DFT results

With RPBE//rev-vdW-DF2, we obtain for the reaction SiF3N(CH3)2* → N(CH3)2* + SiF3* on Si-terminated PtSi(011) (axes b < a < c) (remark: the reactant is unbound in this method, so this means little) a forward activation barrier from the adsorbed reactant of 0.48 eV.